First-principles data

According to HSE06@PBE, a two-dimensional crystal of InGaSSe (remark: doubtful) has an electron affinity of 4.44 eV.

According to HSE06@PBE, a two-dimensional crystal of WSeTe (+1.6% biaxial strain in its plane) (remark: doubtful) has an electron affinity of 3.77 eV.